Q: What does r2SCAN give for rhombohedral Mg4MnNb3N8 [No. 166]?
A: The average atomic basin volume of magnesium from Bader analysis is 4.6 Å^3, the average atomic basin volume of manganese from Bader analysis is 8.5 Å^3, the average atomic basin volume of niobium from Bader analysis is 9.9 Å^3 and the average atomic basin volume of nitrogen from Bader analysis is 13.6 Å^3.